DFT results

clean TiN(100) surface, inhibitor layer of diethyl disulfide (bound by Et2S2 → 2 C2H5S*), 1.78 nm² cell / optB88-vdW//r2SCAN+rVV10 (remark: r2SCAN+rVV10 missed its lab check on layers' densities and losses; its electronic state is in doubt) / θ_sat, until sites run out or further molecules gain over 1.3 eV less than the first: 2.8 molecules per nm²
amorphous Si3N4 with 4.3 NH2 and 4.3 NH per nm², inhibitor layer of HCOOH (bound by HCOOH + NH2* → CHO2* + NH3), 1.16 nm² cell / rev-vdW-DF2//r2SCAN+rVV10 (remark: r2SCAN+rVV10 missed its lab check on layers' densities and losses; one patch of a glass that a learned potential made; the slab has a lower form) / θ_sat, until sites run out or further molecules gain over 0.6 eV less than the first: 4.3 molecules per nm²
methylated a-SiO2 (SiOCH model) with 2.8 Si-CH3 and 1.4 OH per nm², inhibitor layer of isopropanol (bound by iPrOH + OH* → C3H7O* + H2O), 1.45 nm² cell / ωB97M-V//r2SCAN+rVV10 (remark: r2SCAN+rVV10 missed its lab check on layers' densities and losses; another form might fill its gaps; one patch of a glass that a learned potential made; the slab may have a lower form; this layer may not form) / θ_sat, until sites run out or further molecules gain over 0.5 eV less than the first: 0.7 molecules per nm²
clean Mo(110) surface, inhibitor layer of aniline (bound by aniline → C6H6N* + ½ H2), 1.54 nm² cell / optB88-vdW//r2SCAN+rVV10 (remark: r2SCAN+rVV10 missed its lab check on layers' densities and losses) / θ_sat, until sites run out or further molecules gain over 2.0 eV less than the first: 2.6 molecules per nm²
amorphous Ta2O5 surface bearing 4.7 OH groups per nm², inhibitor layer of (dimethylamino)trimethylsilane (bound by SiMe3(NMe2) + H* → SiC3H9* + C2H7N), 1.27 nm² cell / ωB97M-V//r2SCAN+rVV10 (remark: r2SCAN+rVV10 missed its lab check on layers' densities and losses; one patch of a glass that a learned potential made; the slab has a lower form) / θ_sat, until sites run out or further molecules gain over 0.9 eV less than the first: 3.9 molecules per nm²
amorphous MoO3 slab with a surface OH density of 4.1 per nm², modeling the native oxide on molybdenum, inhibitor layer of acetic acid (bound by AcOH + OH* → C2H3O2* + H2O), 1.46 nm² cell / optB88-vdW//r2SCAN+rVV10 (remark: r2SCAN+rVV10 missed its lab check on layers' densities and losses; one patch of a glass that a learned potential made; the full layer is unfavourable at 200 °C and 100 Pa) / θ_sat, until sites run out or further molecules gain over 0.6 eV less than the first: 3.4 molecules per nm²
clean Cu(111) surface, inhibitor layer of benzenethiol (bound by PhSH → C6H5S* + ½ H2), 1.48 nm² cell / RPBE//r2SCAN+rVV10 (remark: r2SCAN+rVV10 missed its lab check on layers' densities and losses; the full layer is bonded otherwise than a lone molecule) / θ_sat, until sites run out or further molecules gain over 1.2 eV less than the first: 4.7 molecules per nm²
amorphous HfO2 with 6.7 OH per nm², inhibitor layer of iodoethane (bound by EtI → C2H5* + I*), 1.19 nm² cell / r2SCAN+rVV10 (remark: this method missed its lab check on layers' densities and losses; one patch of a glass that a learned potential made) / θ_sat, until sites run out or further molecules gain over 0.5 eV less than the first: 1.7 molecules per nm²
clean W(110) surface, inhibitor layer of benzenethiol (bound by PhSH → C6H5* + S* + ½ H2), 1.48 nm² cell / r2SCAN+rVV10 (remark: this method missed its lab check on layers' densities and losses; the first product reacted further; this form may be reached only by further steps) / θ_sat, until sites run out or further molecules gain over 2.0 eV less than the first: 2.0 molecules per nm²
clean Ru(0001) surface, inhibitor layer of butanoic acid (bound by nPrCOOH → C4H7O2* + ½ H2), 1.57 nm² cell / optB88-vdW//r2SCAN+rVV10 (remark: r2SCAN+rVV10 missed its lab check on layers' densities and losses) / θ_sat, until sites run out or further molecules gain over 1.3 eV less than the first: 6.3 molecules per nm²
H/Si0.5Ge0.5(100)-(2×1) (two H per dimer, one on each atom), inhibitor layer of (dimethylamino)trimethylsilane (bound by SiMe3(NMe2) + H* → SiC3H9* + C2H7N), 1.22 nm² cell / rev-vdW-DF2//r2SCAN+rVV10 (remark: r2SCAN+rVV10 missed its lab check on layers' densities and losses; this layer may not form) / θ_sat, until sites run out or further molecules gain over 0.5 eV less than the first: 2.4 molecules per nm²
amorphous Al2O3 surface bearing 7.2 OH groups per nm², inhibitor layer of ethanethiol (bound by EtSH + OH* → C2H5S* + H2O), 1.11 nm² cell / ωB97M-V//r2SCAN+rVV10 (remark: r2SCAN+rVV10 missed its lab check on layers' densities and losses; one patch of a glass that a learned potential made; the full layer is unfavourable at 200 °C and 100 Pa; the slab has a lower form) / θ_sat, until sites run out or further molecules gain over 0.5 eV less than the first: 4.5 molecules per nm²
model of the native oxide film on cobalt, wurtzite CoO(0001) with bridging OH at a surface density of 5.7 nm⁻², inhibitor layer of pyridine (bound by pyridine → pyridine*), 1.40 nm² cell / rev-vdW-DF2//r2SCAN+rVV10 (remark: r2SCAN+rVV10 missed its lab check on layers' densities and losses; this layer may not form; this method nearly closes the oxide's gap) / θ_sat, until sites run out or further molecules gain over 0.5 eV less than the first: 2.8 molecules per nm²
Cu2O(100) with 5.6 bridging OH/nm² (model of native copper oxide), inhibitor layer of butanethiol (bound by BuSH + OH* → C4H9S* + H2O), 1.43 nm² cell / rev-vdW-DF2//r2SCAN+rVV10 (remark: r2SCAN+rVV10 missed its lab check on layers' densities and losses) / θ_sat, until sites run out or further molecules gain over 0.5 eV less than the first: 5.6 molecules per nm²